| Crystal | System | Theory | Remark | Eth (thermochemical, 0 K) [eV] |
|---|---|---|---|---|
| gas-phase dissociative ionization e⁻ + TeMe(SH) → Te(SH) + CH3⁺ + 2 e⁻ | - | ωB97M-V//ωB97X-D3(BJ) | not checked against measurements | 11.91 |
| gas-phase dissociative ionization e⁻ + Ti(C5Me5)(OMe) → Ti(C5Me5) + OCH3⁺ (rearranged) + 2 e⁻ | - | PBE0-D3(BJ)//ωB97X-D3(BJ) | not checked against measurements; a ground state's spin is unsure | 12.19 |
| the gas-phase dissociative ionization e⁻ + Mn(OH)(CO)3 → Mn(CO)3 + OH⁺ + 2 e⁻ | - | B2GP-PLYP-D3(BJ)//ωB97X-D3(BJ) | not checked against measurements; the double hybrid and the other functionals disagree; spin-contaminated | 18.11 |
| dissociative ionization of gaseous YCl3(OH2) by electron impact to give YCl3 + H2O⁺ + 2 e⁻ | - | r2SCAN-D4//ωB97X-D3(BJ) | not checked against measurements | 13.53 |
| the gas-phase dissociative electron attachment e⁻ + [ZnCl2]2 → ZnCl2⁻ + ZnCl2 | - | r2SCAN-D4//ωB97X-D3(BJ) | not checked against measurements | -0.25 |
| gas-phase dissociative ionization e⁻ + SbH2(SiMe3) → SbH2⁺ + SiMe3 + 2 e⁻ | - | ωB97M-V//ωB97X-D3(BJ) | not checked against measurements | 11.28 |
| gas-phase dissociative electron attachment e⁻ + GaMeCl2 → GaCl2⁻ + CH3 | - | r2SCAN-D4//ωB97X-D3(BJ) | not checked against measurements | 0.02 |
| gas-phase dissociative electron attachment e⁻ + ZnEt(OtBu) → Zn(OtBu)⁻ + C2H5 | - | ωB97M-V//ωB97X-D3(BJ) | not checked against measurements | 1.27 |
| gas-phase dissociative electron attachment e⁻ + GaH3(OMe2) → GaH2(OMe2) + H⁻ | - | PBE0-D3(BJ)//ωB97X-D3(BJ) | not checked against measurements | 2.79 |
| gas-phase dissociative ionization e⁻ + CH2FCH=CH2 → C2H3 + CH2F⁺ + 2 e⁻ | parent molecule: 3-fluoropropene | r2SCAN-D4//ωB97X-D3(BJ) | - | 13.24 |
| gas-phase dissociative ionization e⁻ + GeMe(OH)2 → GeMe(OH) + OH⁺ + 2 e⁻ | - | ωB97M-V//ωB97X-D3(BJ) | not checked against measurements | 15.65 |
| the gas-phase dissociative electron attachment e⁻ + CHClBr → CHCl⁻ + Br | - | PBE0-D3(BJ)//ωB97X-D3(BJ) | not checked against measurements | 1.92 |